Compound & Space group & Method & Spontaneous magnetization [T] & DOS spin polarization at E$_{F}$ [%] \\
\hline
intermetallic RhPt$_{6}$Zn & P4/mmm & r2SCAN & 0.21 & -18 \\
La$_{5}$Sn$_{2}$NTe & P4/mmm & r²SCAN+rVV10 & 0.015 & 10 \\